| Crystal | Space group | Method | Result |
|---|---|---|---|
| SrCuPu2N4 | Cmcm | r2SCAN | formation energy per atom -1.1 eV/atom |
| Rb$_{4}$AuBr$_{3}$ | Cmmm | r2SCAN+rVV10 | energy above the convex hull 33 meV/atom; cohesive energy per atom 2.97 eV/atom; density 4.02 g/cm³; DFT+SOC formation energy -1.501 eV/atom |
| ZnMn$_{2}$Se$_{4}$ | Fd$\bar{3}$m | r2SCAN | Re ε$_{r}$ at 633 nm wavelength 2.9; imaginary relative permittivity (2nk) at 633 nm 5.3 |
| KSrMoCl$_{6}$ | P$\bar{3}$1c | HSE06 | theoretical direct gap E$_{g}$^dir 4.11 eV |
| Y5Sb4P | I4/mmm | HSE06 | theoretical electronic band gap E$_{g}$ with SOC included 0.00 eV |
| FeNb$_{4}$Se$_{8}$ | P6$_{3}$/mmc | r2SCAN | net magnetization 0.2 Bohr magnetons per atom |
| Sn$_{5}$Se$_{7}$ | C2/m | r2SCAN+rVV10 | bulk modulus K 36 GPa |
| Y$_{5}$AgS$_{4}$ | C2/m | r2SCAN | bandwidth of hyperbolic dispersion 0.00 eV; average interband dielectric loss factor ε″ over the 800–2500 nm band 30 |
| NiCu$_{5}$Ga$_{2}$ | P4/mmm | r2SCAN | free-carrier plasma energy without interband screening 7.68 eV; smallest principal Drude plasma energy ħω_p 7.05 eV; lowest plasmon frequency 16.31 eV; negative of the ratio of the real to the imaginary part of the permittivity at 633 nm 1.1; solar energy absorption of an opaque layer 26 %; luminous transmittance of a 10 nm thick film 35 % |
| Zr$_{4}$AgIn | Cmmm | r2SCAN | plasma frequency 3.68 eV; √⟨v_F²⟩ 3.40 ×10⁵ m/s; bulk resistivity × electron mean free path 14.3 ×10⁻¹⁶ Ω m²; lowest plasma frequency ω$_{p}$ 3.13 eV; Drude plasma energy (maximum over directions) 3.96 eV; ρλ product along the best axis 12.0 ×10⁻¹⁶ Ω m² |
| La$_{2}$PdGe$_{2}$ | C2/m | r2SCAN | free-carrier plasma energy without interband screening 1.66 eV; smallest principal Drude plasma energy ħω_p 1.10 eV; lowest plasmon frequency 13.36 eV; solar energy absorption of an opaque layer 53 %; luminous transmittance of a 10 nm thick film 29 %; bandwidth of hyperbolic dispersion 0.00 eV |
| KVCl2F | P4/mmm | r2SCAN+SOC | MAE per unit volume -0.017 MJ/m³; magnetocrystalline anisotropy (MCA) -0.011 meV per magnetic atom |
| Hf$_{2}$Zr$_{3}$ | C2/c | r2SCAN | (ρλ)_max (worst transport axis) 20.4 ×10⁻¹⁶ Ω m² |
| LaTiGe | I4/mmm | r2SCAN | plasma frequency 2.32 eV; √⟨v_F²⟩ 3.30 ×10⁵ m/s; bulk resistivity × electron mean free path 32.3 ×10⁻¹⁶ Ω m²; lowest plasma frequency ω$_{p}$ 1.25 eV; Drude plasma energy (maximum over directions) 2.70 eV; ρλ product along the best axis 23.9 ×10⁻¹⁶ Ω m² |
| C$_{18}$H$_{28}$MnN$_{6}$O$_{2}$S$_{2}$ | P$\bar{1}$ | r2SCAN+rVV10 | V$_{zz}$ at the Mn nucleus 6.34 ×10²¹ V/m²; η of the EFG at Mn 0.12; magnitude of e²qQ/h at the Mn site 50.6 MHz; position of the highest-frequency peak in the manganese NQR spectrum 15.1 MHz; V$_{zz}$ at the O nucleus -17.2 ×10²¹ V/m²; η of the EFG at O 0.79 |
| PtCuZn$_{2}$ | P4/mmm | r2SCAN | ε$_{2}$ at 3 eV excluding the intraband (Drude) term 11; ε$_{2}$ at 5 eV excluding the intraband (Drude) term 7.4 |